Computed values

Calculations on a Bi–Sb defect pair (Bi(Si)–Sb(Si)) in silicon-I (μ_tot(q = +1) = 1 μB, μ_tot(q = 0) = 0 μB) with DD-r²SCAN (remark: it has rearranged away from the named sites; the pair isn't bound at some charges; from an extrapolated curve; such values missed their lab check) yield a structural relaxation energy of the q = 0 state from the atomic positions of the q = +1 state of 0.20 eV.